Calculated properties

reaction cyclo[CH(SiCl3)CHCHCHCH]* → cyclo[CH(SiCl2)CHCHCHCH]* + Cl* on Si-terminated TiSi(210) (axes b < c < a)
functional: harmonic transition-state theory on RPBE//rev-vdW-DF2
remark: the reactant is unbound in this method, so this means little
log10 of the forward rate constant in s⁻¹ (200 °C): -1.8
log10 of the forward rate constant in s⁻¹ (300 °C): 0.5
log10 of the forward rate constant in s⁻¹ (400 °C): 2.1

elementary step CH2C* + * → CHC* + H* on Mo(110)
functional: harmonic transition-state theory on RPBE//rev-vdW-DF2
remark: the saddle is mainly another motion than the bond's breaking
log10 of the forward rate constant in s⁻¹ (200 °C): 11.3
log10 of the forward rate constant in s⁻¹ (300 °C): 11.5
log10 of the forward rate constant in s⁻¹ (400 °C): 11.7
log10 of the backward rate constant in s⁻¹ (300 °C, per site at unit coverages): 3.5

H2O2 + Al(OH)2(OAl(OH)2(H2O))(H2O) = Al(OH)2(OOH)(H2O) + Al(OH)3(H2O) (aqueous, left to right), undissociated species, c = 1 mol/L, pure H2O as implicit solvent only
functional: LC-ωPBE-D3(BJ)/SMD//B3LYP-D4
remark: checked against only a few measurements
Gibbs energy of reaction at 25 °C: 57.1 kJ/mol

Pt2Al3 (#164), V_Al defect
functional: PBEsol + transition-state theory with r2SCAN vibrations
remark: the same calculation in r2SCAN missed its lab check on diffusion in compounds
log10 of the defect's own diffusion coefficient in cm²/s at 300 °C (along c): -11.2